Simulation summary

compound  space group  system  experiment  functional  remark  calculated energy gap [eV]
BP  P63/mmc  -  BP (sphalerite): band gap = 2.1 eV (298 K, approximate)  optB88-vdW  doubtful: so small a gap may close between the k-points  0.07
Tl3AsSe2S  No. 8  -  -  GW (G0W0 from PBEsol)  -  0.77
InScO3  No. 161  -  -  PBE0  -  5.15
hexagonal cadmium selenide  -  lattice fixed to that of CdS  unstrained CdSe (hexagonal, P63mc): band gap = 1.75 eV  HSE06@PBE  -  1.65